Computed values

crystal & space group & system & functional & remark & result \\
\hline
wurtzite CoO(0001) with 5.7 bridging OH per nm² (a model of cobalt's native oxide) & - & reaction MoCl5 → MoCl4* + Cl* at a full inhibitor layer of aniline (bound by aniline + OH* → C6H6N* + H2O; 3.6 per nm²), 1.40 nm² cell, gas at 10 Pa & transition-state theory on r²SCAN+rVV10 & not checked against measurements; from a constrained structure, not a true saddle; its electronic state is in doubt; other bonds change too; the adsorbed precursor is ionized, so this holds only at about one per cell; the product can fall back, so it assumes a further step that takes 1 s; the rate leaves out the wait in a deeper state, so may be far too fast; the top may be a constrained point on the way into the layer; with estimated vibrations & log10 of the site-normalised net rate (s⁻¹) at 250 °C, parallel reactions not considered 4.1; log10 of the site-normalised net rate (s⁻¹) at 400 °C, parallel reactions not considered 4.1; log10 of the site-normalised net rate (s⁻¹) at 550 °C, parallel reactions not considered 3.5 \\
the aqueous cleavage of the Sn-O bond of Sn(CH3)(OH)2-OSn(OH)2CH3 (a cluster model of a tin-oxo resist) by two HF & - & 3 further explicit waters, etchant at 1 mol/L, its parts already together, a path on which the metal first binds the new group & PBE0-D3(BJ)/SMD//B3LYP-D4 & this method missed its lab check; the metal has fewer neighbors than in many solids, so may react far more easily than its film; the metal may hold too few waters; ωB97M-V's barriers on metals are below measured ones; forms with a further bridge, which can be much lower, were left out & maximum Gibbs energy rise from the reactants or any minimum to a later transition state at 25 °C 32.5 kJ mol⁻¹; common logarithm of the transition-state theory (TST) rate per bond per second with 1 molar pre-associated etchant at 25 °C 7.1 \\
reaction AlCl* → Al* + Cl* on Al-terminated θ-CuAl2(001) & - & - & r²SCAN+rVV10//rev-vdW-DF2 & the same calculation in rev-vdW-DF2 missed its lab check & activation energy from the adsorbed reactant 0.22 eV; TS energy vs. gas-phase reactant -1.77 eV \\
amorphous Si$_3$N$_4$ film surface with NH$_2$ and NH site densities of 4.3 and 4.3 nm⁻², respectively & - & reaction N-H* + HfCp2Cl2 → N-Hf(C5H5)2Cl* + HCl (HfCp2Cl2 = dichlorobis(cyclopentadienyl)hafnium) at a full inhibitor layer of acetylacetone (enol) (bound by Hacac + NH2* → C5H7O2* + NH3; 3.4 per nm²), less one molecule per cell,, A = 1.16 nm², P = 10 Pa & transition-state theory on r²SCAN+rVV10 & not checked against measurements; from a constrained structure, not a true saddle; its edge-sharing tetrahedra may be unusually reactive; one patch of a glass that a learned potential made; the products lie above the transition state; the slab has a lower form; with estimated vibrations & Arrhenius E$_a$ of the reaction from the adsorbed state at 250 °C 2.65 eV; log10 of the forward prefactor in s⁻¹ at 250 °C, with the adsorbed state as the initial state 11.3; log10(k/s⁻¹) from the adsorbed state at 250 °C -14.2; log10 of the reactive uptake coefficient at 250 °C -23.8 \\
low quartz (silica) & - & oxygen vacancy defect (Vac$_{\mathrm{O}}$), charge +1, spin 1/2, about C1 symmetry, nucleus: O with 2 Si at 1.61 to 1.62 Å, 3.47 Å from the atom with the most spin & r²SCAN on HSE06 geometries & this charge is never the stable one; in a test radical the isotropic part was over 25% off the all-electron value & ¹⁷O isotropic hyperfine coupling constant -3.29 MHz; oxygen-17 anisotropic hyperfine constant b, defined by A∥ = a + 2b -0.39 MHz \\
amorphous ZrSiO4 & - & reaction Zr-O + H2O → Zr-OH + H-O of one molecule with one Zr-O bond, at one 2.12 Å bond picked as typical, with the attacked Zr bonded to 7 O, and the leaving O to 3 Zr at angles of 109° and 132° to the bond & PBE0-D3(BJ) on r²SCAN+rVV10 geometries & a learned potential made the glass & theoretical Γ-point band gap of the cell before the molecule is introduced 6.33 eV; theoretical Γ-point band gap of the supercell in the pre-reaction complex 6.39 eV \\
a shorted capacitor of tetragonal (P4mm) PbTiO3 (001) between Pt(001) electrodes & - & 25 cation planes thick, ending in TiO2, fcc Pt strained to fit the film, abrupt single-domain model, planes counted from the interface that the polarization points away from & r²SCAN+rVV10 & not checked against measurements & DOS at the Fermi level in cation layer 1 0.051 per eV per cation; DOS at the Fermi level in cation layer 2 0.0040 per eV per cation; DOS at the Fermi level in cation layer 3 0.0015 per eV per cation; DOS at the Fermi level in cation layer 4 7e-05 per eV per cation; DOS at the Fermi level in cation layer 5 3.1e-05 per eV per cation; DOS at the Fermi level in cation layer 6 2.8e-06 per eV per cation \\
the gas-phase dissociation BH2(SiH3) → BH(SiH3) + H & - & - & PBE0-D3(BJ)//ωB97X-D3(BJ) & not checked against measurements & energy required to break the bond at T = 0 K 4.14 eV \\
hexafluorobutadiene adsorbed on amorphous HfO2 with 6.7 OH per nm² & - & intact molecule, surface coverage 0.84 nm^-2 & RPBE-D3//r²SCAN+rVV10 & not checked against measurements; one small patch, and a learned potential made the glass & adsorption energy, defined as E(adsorbate/surface) − E(surface) − E(free adsorbate) -0.46 eV \\
dissociation of gas-phase SiOFBr⁺ into SiOBr⁺ and F & - & - & ωB97M-V//ωB97X-D3(BJ) & not checked against measurements & ΔE$_{diss}$(0 K) 4.24 eV \\
otherwise H-terminated 4H-SiC(0001) with bilayer steps & - & reaction C3H8(g) → CH(CH3)2* + H* (dissociative adsorption) at two neighbouring atoms of a step's edge (bare C and bare C), 2.62 nm² surface cell & HSE06-D3(BJ)//r²SCAN+rVV10 & r2SCAN+rVV10 missed its lab check on barriers; a spin crossing wasn't calculated & forward reaction barrier from the adsorbed state 0.60 eV; E$_{TS}$ − E(separated reactants) 0.26 eV; E$_a$,rev 2.60 eV; overall barrier height, largest energy difference between any state and a later, higher one 0.60 eV \\
the gas-phase reaction AlH(CH3)Br → AlH(CH3) + Br & - & - & a collision-limit estimate on ωB97M(2)//PBE0-D3(BJ) with Lindemann falloff & not checked against measurements & log10 of the upper-bound rate coefficient in s⁻¹ (300 °C, 100 Pa N$_2$ buffer gas) -23.9 \\
CsCl-type NiAl(110) with one F adatom per surface cell & - & A = 93 Å² per surface cell & DFT-r2SCAN & not checked against measurements & share of surface-reflected electrons that conserve k∥ 0.92; fraction of electrons reflected into a different band 0.05 \\
the reaction Ru(cyclo[C(CH2CH3)CCHCHCH])* → Ru* + cyclo[C(CH2CH3)CCHCHCH]* on Ru(10-15) & - & - & r²SCAN+rVV10//rev-vdW-DF2 & the same calculation in rev-vdW-DF2 missed its lab check; no saddle, and the path may rise further & energy of the highest point on the proposed path relative to the adsorbed reactant 0.88 eV \\
gaseous BH(NH2)2⁺ & - & doublet, cation of: diaminoborane & ωB97X-D3(BJ) & - & centre-to-ligand B–H distance 1.181 Å; centre-to-ligand B–N distance 1.427 Å; hydrogen–boron–nitrogen angle 123 deg; nitrogen–boron–nitrogen angle 115 deg \\
an isolated pair of neutral Ni and Cd atoms & - & lowest electronic state found, head-on collision, by centre-of-mass energy & scalar-relativistic LDA & not checked against measurements & r$_{min}$(E = 1 eV) 1.883 Å; r$_{min}$(E = 3 eV) 1.742 Å; r$_{min}$(E = 10 eV) 1.555 Å; r$_{min}$(E = 30 eV) 1.339 Å; r$_{min}$(E = 100 eV) 1.082 Å; r$_{min}$(E = 300 eV) 0.840 Å \\
H adatom on free-standing monolayer 2H-MoTe$_2$ & - & - & dielectric-dependent range-separated hybrid r²SCAN & the same atoms are lower as another defect; such values missed their lab check & trap level E$_t$ − E$_v$ (0/+1) 1.14 eV; trap depth E$_c$ − E$_t$ (0/+1) 0.77 eV; Fermi-level position of the +1/0 charge-state transition, with the vacuum level as zero -4.26 eV; trap level E$_t$ − E$_v$ (−1/0) 1.60 eV; trap depth E$_c$ − E$_t$ (−1/0) 0.30 eV; Fermi-level position of the 0/-1 charge-state transition, with the vacuum level as zero -3.80 eV \\
clean (110) surface of molybdenum & - & Mo(CO)6 adsorbed on a full inhibitor layer of benzenethiol (bound by PhSH → C6H5* + S* + ½ H2; 2.0 per nm²), less one molecule per cell,, 1.54 nm² supercell & r²SCAN+rVV10 & the adsorbed molecule has taken so much charge that it has all but reacted & nearest-neighbour distance from the molecule's C to surface Mo 2.09 Å; precursor Mo height above the top non-hydrogen atom of the undisturbed layer 0.2 Å; Q$_{Bader}$(adsorbate) -3.28 e \\
amorphous-phase AlF$_3$ & - & reaction Al(PMe3)* + 3 F* → Al vacancy + AlF3(PMe3)(g) at a top Al atom (originally bonded to 5 F), 1.39 nm² surface cell & r²SCAN+rVV10 & not checked against measurements; a state may be metastable; one site of one small amorphous model & desorption energy of the volatile etch product 3.85 eV \\
S solute atom in the Σ7 (321)/[$\bar{1}$11] symmetric tilt GB in face-centred cubic Ir & - & solute coverage of one atom per 0.83 nm² & DFT-r2SCAN & only its sign was checked against measurements & Rice-Wang change in cleavage work per impurity atom (negative when embrittling), impurity left in place on cleavage -1.97 eV; work of separation with solute minus that without, per area (solute not moved to another surface site after cleavage) -0.38 J/m^2 \\
amorphous InGaZnO4 of low density (5.53 g/cm³) & - & O atom (bonded to 3 In at 2.06 to 2.23 Å), defect-free, quenched sample 7 & LAK on r²SCAN geometries & such values missed their lab check; a learned potential made the glass & ¹⁷O quadrupolar coupling constant C_Q 4.02 MHz \\
aqueous oxidation of the Si-Si bond of Si(SiH3)(CH3)(OH)-SiH3 (a cluster model of silicon with carbon) by HO2⁻ & - & stepwise oxidative pathway, 1 M etchant, 3 added explicit waters & DLPNO-CCSD(T)/CBS//B3LYP-D4 plus ωB97M-V/SMD solvation & this method missed its lab check; the change with temperature is unreliable & log10(k$_{Eyring}$/s⁻¹) per bond at 80 °C with 1 mol/L etchant 6.4 \\
1L MoS$_2$, chlorine-for-sulfur substitution, 11.5 atoms/nm² & - & removal of one surface atom as MoCl5(g), 1.40 nm² surface cell & RPBE//r²SCAN+rVV10 & not checked against measurements; an upper bound & energy required for removal at the least strongly held site found, any ligands being taken from the surface 5.12 eV \\
silicon (Si) & Fd$\bar{3}$m & Si primary knock-on atom (PKA), E$_{PKA}$ = 20.6 eV, one run, T = 0 K, 144 atoms, CN = 4 (Si), initial velocity along [0.78 0.26 1], 25° off the PKA→bonded neighbor vector, impact parameter b = 0.9 Å to Si 3.7 Å ahead & r²SCAN molecular dynamics & - & excess potential energy over the defect-free crystal at t = 37.51 fs 10.33 eV; excess potential energy over the defect-free crystal at t = 55.03 fs 14.62 eV; excess potential energy over the defect-free crystal at t = 81.7 fs 17.11 eV \\